1. La2IrRhAu in Pm: rVV10 (remark: doubtful: it includes the strain energy of another functional's geometry) alloy formation enthalpy from the Cmmm parent compounds La<sub>2</sub>Rh<sub>2</sub>Au and La<sub>2</sub>Ir<sub>2</sub>Au -2.360 meV per atom
2. La4IrRh3Au2 in Cm: BLYP (remark: doubtful: it includes the strain energy of another functional's geometry) alloy formation enthalpy from the Cmmm parent compounds La<sub>2</sub>Rh<sub>2</sub>Au and La<sub>2</sub>Ir<sub>2</sub>Au -1.056 meV per atom